B8 MgTe, (101̄0) surface plane, 18.1 Å thick film; DFT (r2SCAN); electron affinity χ 4.30 eV
Sc₂O₃ (space group R3̄c, rhombohedral); DFT (LDA); calculated largest energy gap near the Fermi level 4.046 eV; calculated occupied-unoccupied gap 4.046 eV [expt.: Sc2O3 (Ia-3): band gap 5.7 eV]